DFT results

We ran WC on YSb (space group P4/mmm) and found that its DOS near E_F (about ±0.2 eV) is 0.923 states/eV per atom and its average Fermi velocity is 3.507 10⁵ m/s. We ran AM05 on Zr₃PO (space group R3̄) and found that its DOS near E_F (about ±0.2 eV) is 0.427 states/eV per atom.